low-density a-InGaZnO4 (ρ = 4.75 g/cm³), H atom (neighbours Zn at 1.78 Å (which has 3 O); nearest O at 2.42 and 2.65 Å; H at 2.17 Å) with the most spin in its sphere at an O vacancy holding two H (charge +1; as two H on metals; the missing O was bonded to 1 In and 3 Zn; nearest metals Zn at 1.8 Å, In at 2.0 Å, Zn at 2.1 Å, Zn at 3.0 Å and Zn at 3.1 Å)
functional: r2SCAN
remark: a learned potential made the glass; the structure isn't a minimum in HSE06; this form is never the stable one in HSE06
¹H a_iso: 1059 MHz
principal value of A(¹H) with the smallest magnitude: 1056 MHz
¹H A-tensor principal value (middle by absolute value): 1058 MHz
¹H hyperfine coupling tensor principal component (largest in magnitude): 1062 MHz